Calculated properties

Task: estimate the HSE06 at r2SCAN's lattice result for the F(N)–Vac(Ga) pair in hexagonal GaN (Cs-symmetric defect, net charge +1) (remark: the ground state's spin is unsure).
Answer: average distance between the defect F atom and 3 neighboring Ga atoms 2.092 angstrom